Computed values

## Ba5Ga6O14 [Cmc21], Li in an interstitial position (Li_i)
DFT-r2SCAN results
volume change on inserting one Li atom: 10.7 Å3
change in total magnetic moment of the cell on adding one Li atom: 0.00 Bohr magnetons